| Crystal | System | Functional | Remark | Electron affinity [eV] |
|---|---|---|---|---|
| Mo3S2Se4 | two-dimensional (2D) nanosheet | DFT (LDA) | doubtful | 3.78 |